First-principles data

Within TM, NbCoNiSi2 (I-4m2) is found to have an electronic density of states near the Fermi level (within about 0.2 eV) of 0.558 states/eV per atom, a spin polarisation near the Fermi level of 26.64 % and a max. atomic spin moment m_s of 0.385 μB.
Within HSE06, V2Rh3 (Immm) is found to have an electronic density of states near the Fermi level (within about 0.2 eV) of 0.680 states/eV per atom, a VRH shear modulus G of 99.36 GPa, a Young's modulus (Voigt–Reuss–Hill average) of 264.8 GPa, a Hill-averaged Poisson ratio of 0.333, a v_L (polycrystal) of 6.223 km s⁻¹ and a transverse elastic wave velocity in the polycrystal of 3.117 km s⁻¹.
CaScCu₂Pb₂ (P3̄m1, #164) ((0001)-plane biaxial strain: +1.5%, cell clamped out of plane) was studied in vdW-DF3-opt2, where its electronic density of states near the Fermi level (within about 0.2 eV) equals 0.497 states/eV per atom and its mean biaxial stress (tension positive) equals 2.309 GPa.
YAuGe (P63mc) was studied in LDA (VWN), where its electronic density of states near the Fermi level (within about 0.2 eV) equals 0.254 states/eV per atom.
YPd₂Al₃ (P6/mmm, #191) (ε_biax = -1.5% in the (101̄0) plane) was studied in HSE06, where its electronic density of states near the Fermi level (within about 0.2 eV) equals 0.362 states/eV per atom, its E(ε) − E(0) equals 5.966 meV per atom and its mean biaxial stress (tension positive) equals -3.884 GPa.
Within MS2, Nb₄GaSiN₂ (P6̄m2, #187) is found to have an electronic density of states near the Fermi level (within about 0.2 eV) of 0.434 states/eV per atom.
Within r2SCAN+rVV10, Mn₂Fe₂HfZrSi₄ (C222, #21) (applied [010]–[001] shear of +5.4%) is found to have an electronic density of states near the Fermi level (within about 0.2 eV) of 0.407 states/eV per atom, a spin polarisation near the Fermi level of 25.23 % and a max. atomic spin moment m_s of 2.721 μB.
Within HSE06, Ti₂CuAl₃ (Cmmm, #65) is found to have an electronic density of states near the Fermi level (within about 0.2 eV) of 0.293 states/eV per atom, a VRH shear modulus G of 83.29 GPa, a Young's modulus (Voigt–Reuss–Hill average) of 203.1 GPa, a Hill-averaged Poisson ratio of 0.219, a v_L (polycrystal) of 7.253 km s⁻¹ and a transverse elastic wave velocity in the polycrystal of 4.351 km s⁻¹.
Si₂GeAl (Cm, #8) (lattice fixed to that of Si₂GeSn) was studied in LDA, where its electronic density of states near the Fermi level (within about 0.2 eV) equals 0.376 states/eV per atom and its Fermi-surface average of v_F equals 7.864 10⁵ m/s.
V3Se (Pm-3n) was studied in PBEsol, where its electronic density of states near the Fermi level (within about 0.2 eV) equals 0.639 states/eV per atom.
SrCu2 (I41/amd) was studied in BLYP, where its electronic density of states near the Fermi level (within about 0.2 eV) equals 0.413 states/eV per atom.
Within LDA, WTaS2Se2 (P-6m2) is found to have an electronic density of states near the Fermi level (within about 0.2 eV) of 0.469 states/eV per atom.